Simulation summary

Formula  System  Method  Remark  Electric displacement field in the film's middle [μC/cm²]
shorted capacitor of tetragonal (P4mm) BaTiO3 (001) on SrO-ended SrRuO3(001) and under TiN(001)  17 cation planes thick, ending in TiO2, cubic perovskite SrRuO3 and rock-salt TiN strained to fit the film, abrupt single-domain model, polarized away from the top interface  r2SCAN+rVV10  not checked against measurements; the top electrode is strained by up to 6.1%; sensitive to the k-mesh; sensitive to spin; a band edge is near the Fermi level in r2SCAN+rVV10, so carriers may spill into the film  34.3
a shorted capacitor of tetragonal (P4mm) PbZr0.5Ti0.5O3 (001) between Cr(001) electrodes  16 cation planes thick, ending in (Zr,Ti)O2 below and PbO above, ordered alloy, bcc Cr strained to fit the film, abrupt single-domain model, polarized away from the top interface  r2SCAN+rVV10  not checked against measurements; sensitive to spin; carriers spilled into the film in r2SCAN+rVV10, so barriers and fields reflect a pinned band edge, not the interface  83.1
shorted capacitor with a tetragonal BaTiO₃ (001) ferroelectric layer (P4mm) on SrRuO₃(001) with SrO termination and under Ag(001)  thickness 17 cation planes, TiO₂ ending, SrRuO₃ (cubic perovskite) and Ag (fcc) strained to fit the film, abrupt monodomain, downward polarization reached by spontaneous reversal of an initially upward one  r2SCAN+rVV10  not checked against measurements; sensitive to spin; carriers spilled into the film in r2SCAN+rVV10, so barriers and fields reflect a pinned band edge, not the interface  35.8